Computed values

Task: estimate the PBEsol ΔSCF on r2SCAN+rVV10 geometries result for a surface Ru atom (bonded to 6 Al and 4 Ru, and to C and O of the adsorbate; level with the adsorbate-free surface's top heavy atom) beside intact adsorbed hexafluoroacetylacetone (enol) on pristine RuAl (110) facet (adsorption density 1.00 nm⁻²) (remark: its lab check passed, but had no case like this).
Answer: Ru 3d5/2 core-level shift with respect to the substrate line 0.37 eV